{"formula": "Cd3ZnS3Te", "sg": "P1", "case": "In substituting for Cd (site 2 of 6), 1 in 12", "xc": "LDA", "remark": "doubtful: it includes the strain energy of another functional's geometry", "ΔE_sub [eV]": 0.7}
{"formula": "CdF₂ (110)", "sg": "P4₂/mnm, No. 136", "case": "7.2 Å film", "xc": "HSEsol+SOC", "valence band maximum below the vacuum level [eV]": 9.6, "experiment": "CdF2 (Fm-3m): ionisation energy 11.7 eV (photoemission threshold, Ar-sputtered and annealed surface, UPS)"}
{"formula": "Hf₃Fe₂Ni", "sg": "P4/mmm, No. 123", "case": "Co at the Ni position, 1 in 4", "xc": "r²SCAN", "DOS near EF (about ±0.4 eV) [states/eV per atom]": 0.685}
{"formula": "Zn₂SiO₄", "sg": "I4̄2m, No. 121", "xc": "GGA-PBEsol", "bulk elastic modulus [GPa]": 108}
{"formula": "Sc2W2C3", "sg": "C2/m", "xc": "r²SCAN", "formation energy per atom [eV per atom]": -0.6}
{"formula": "TiIrAu", "case": "(100) surface slab, about 13 Å thick (on the ordered crystal's own axes), with Pt for the outermost Au", "xc": "WC", "remark": "doubtful", "DOS near EF (about ±0.2 eV) [states/eV per atom]": 0.812}
{"formula": "Al", "case": "(001) film, about 12 Å thick, with Nb for the outermost Al", "xc": "LDA", "DOS near EF (about ±0.2 eV) [states/eV per atom]": 0.865}
{"formula": "LiUN2", "sg": "I41/amd", "case": "(001) surface, 11.0 Å film", "xc": "PBEsol+SOC", "remark": "doubtful", "DOS near EF (about ±0.2 eV) [states/eV per atom]": 1.249, "maximum spin magnetic moment on a single atom [Bohr magnetons]": 0.674, "maximum absolute local orbital moment [Bohr magnetons]": 0.684}
{"formula": "ordered Cd₀.₇₅Hg₀.₂₅Se", "sg": "Pm, No. 6", "case": "P at the Se position (site 3 of 4), 6.25% P", "xc": "HSE", "calculated max. energy gap near EF [eV]": 0.977, "calculated HOMO-LUMO gap [eV]": 0.000}
{"formula": "Ti₄N₃ (100)", "sg": "I4/mmm, No. 139", "case": "4.2 Å film", "xc": "GGA-PBEsol", "DOS near EF (about ±0.2 eV) [states/eV per atom]": 0.554}
{"formula": "Ca₃Ag₂Zn₇", "sg": "R3̄m, No. 166", "xc": "SevenNet-0 (machine-learned potential)", "remark": "without LO-TO splitting", "highest Γ-point phonon frequency [cm-1]": 176}
{"formula": "HfMoWO₉", "sg": "P4mm, No. 99", "xc": "GGA-PBEsol", "spin polarisation near the Fermi level [%]": -39.16, "maximum spin magnetic moment on a single atom [Bohr magnetons]": 0.487}
{"formula": "RuOs₂P₁₂", "sg": "P1̄, No. 2", "xc": "MGGAC", "strong optical absorption onset E_onset at 10 μm⁻¹ [eV]": 2.517, "reflectivity at 589 nm [%]": 37.38, "index of refraction n for 589 nm light": 4.146, "absorption index k at 589 nm": 0.074, "index of refraction n for 193 nm light": 2.577, "absorption index k at 193 nm": 2.906}
{"formula": "In₄GaAlSb₆", "sg": "Pmm2, No. 25", "case": "Mg at the In position (site 2 of 4), 1 in 8", "xc": "GGA-PBEsol", "remark": "doubtful", "DOS near EF (about ±0.4 eV) [states/eV per atom]": 0.412}
{"formula": "CrIrAl₂", "sg": "Fm3̄m, No. 225", "case": "neutral Cr-on-Ir antisite defect, 32-atom cell", "xc": "PBEsol+DMFT", "maximum long-time d-shell magnetic moment in the paramagnetic phase [Bohr magnetons]": 3.160, "largest equal-time local magnetic moment of any d shell [Bohr magnetons]": 3.436}
{"formula": "Hf₄MoPd₃ (110)", "sg": "P4/mmm, No. 123", "case": "11.5 Å film", "xc": "r2SCAN+SOC", "DOS near EF (about ±0.2 eV) [states/eV per atom]": 0.918}
{"formula": "ZnGa₂PoTe₃", "sg": "Cm, No. 8", "xc": "LDA", "remark": "doubtful: the gap is so narrow that the bands may be inverted", "electron effective mass [mₑ]": 0.06}
{"formula": "Au₄In₂Sb", "sg": "P2₁/m, No. 11", "case": "neutral In-on-Au antisite defect (10-fold site), 28-atom cell", "xc": "r²SCAN", "mean outward displacement of first-shell atoms from the defect site [angstrom]": 0.065, "largest displacement of a host atom [angstrom]": 0.293}
{"formula": "HgZn4S2Te3", "sg": "Cm", "case": "(010) surface, 8.3 Å film", "xc": "HSE", "calculated bandgap energy [eV]": 2.5}
{"formula": "Ba₃FeC₄", "sg": "P1̄, No. 2", "xc": "GGA-PBEsol", "mean atomic volume [Å³ per atom]": 20}
{"formula": "Ir₂Pt", "sg": "Cmcm, No. 63", "xc": "HSE12s", "DOS near EF (about ±0.2 eV) [states/eV per atom]": 0.840}
{"formula": "ScAlGe (001)", "sg": "I4/mmm, No. 139", "case": "13.7 Å film", "xc": "r²SCAN", "surface energy σ [J m⁻²]": 1.0}
{"formula": "TaPd", "sg": "P4/nmm, No. 129", "case": "As at the Ta position, 1 in 16", "xc": "MACE-MPA-0 (machine-learned potential)", "ΔE_sub [eV]": 0.8}
{"formula": "AgHS", "sg": "C2/m", "case": "F substituting for S, 1 in 16", "xc": "GGA-PBEsol", "ΔE_sub [eV]": -0.8}